## (0001)-oriented Au3Al2 surface (No. 166), 10.3 Å slab
HISS results
vacuum work function: 4.39 eV

## (11-20)-oriented PtAuAg2 surface (No. 166), 8.4 Å slab
optB88-vdW results
vacuum work function: 4.53 eV

## Ti3W2Zn, (110)-oriented slab, approximately 9 Å thick, with Zr on the outermost Ti sites
HSE06 results
vacuum work function: 4.29 eV

## (100)-oriented V3C surface (No. 59), 10.4 Å slab
TM results
vacuum work function: 4.74 eV

## (010)-oriented MnFe4 surface (No. 69), 7.8 Å slab
r²SCAN results
remark: doubtful
vacuum work function: 4.88 eV

## (10-10)-oriented MgHf2Ni4Al surface (No. 164), 7.1 Å slab
N12 results
vacuum work function: 3.62 eV

## Y3AuZn2 (P-3m1), (11-20) surface, 7.5 Å film
r2SCAN+SOC results
vacuum work function: 3.62 eV

## Mg2PtSn (P63/mmc), (0001) surface, 16.9 Å film
PBEsol results
vacuum work function: 2.67 eV

## (001)-oriented CrB-type yttrium monosilicide surface (No. 63), 11.4 Å slab
v2-sregTM results
vacuum work function: 3.22 eV

## (001)-oriented TaNb2 surface (No. 139), 19.7 Å slab
LDA results
vacuum work function: 3.92 eV

## (001)-oriented Ba2MoO4 surface (No. 139), 13.5 Å slab
OFR2 results
vacuum work function: 1.28 eV

## (100)-oriented TiSiSb surface (No. 129), 5.4 Å slab
vdW-DF-cx results
vacuum work function: 4.14 eV

## (110)-oriented FeZn surface (No. 123), 10.7 Å slab
r2SCAN+rVV10 results
vacuum work function: 4.44 eV

## La3PdGe3 (Imm2), (010) surface, 10.8 Å film
HSE06 results
vacuum work function: 3.51 eV

## (010)-oriented V3W2Mo3 surface (No. 71), 10.9 Å slab
HSE06 results
vacuum work function: 4.82 eV

## (110)-oriented Ir3Se2Te4 surface (No. 12), 3.9 Å slab
N12 results
vacuum work function: 4.39 eV

## (11-20)-oriented HfZrB4 surface (No. 191), 7.9 Å slab
r2SCAN+SOC results
vacuum work function: 4.15 eV

## (010)-oriented La6GeTe5 surface (No. 12), 20.2 Å slab
HSE06 results
vacuum work function: 2.76 eV

## (110)-oriented NbW4 surface (No. 12), 4.2 Å slab
r²SCAN results
vacuum work function: 4.48 eV

## (100)-oriented AgCuZn2 surface (No. 119), 3.7 Å slab
HSE06 results
vacuum work function: 4.12 eV

## (100)-oriented Cu4Zn4Al surface (No. 139), 7.8 Å slab
PBEsol results
vacuum work function: 4.26 eV

## YPtGa4 (Cmcm), (110) surface, 12.2 Å film
optB88-vdW results
vacuum work function: 3.65 eV

## (010)-oriented Y6AsSb5 surface (No. 12), 6.4 Å slab
r²SCAN results
vacuum work function: 4.06 eV

## (100)-oriented triuranium octoxide surface (No. 65), 6.9 Å slab
PBEsol results
remark: doubtful
vacuum work function: 4.62 eV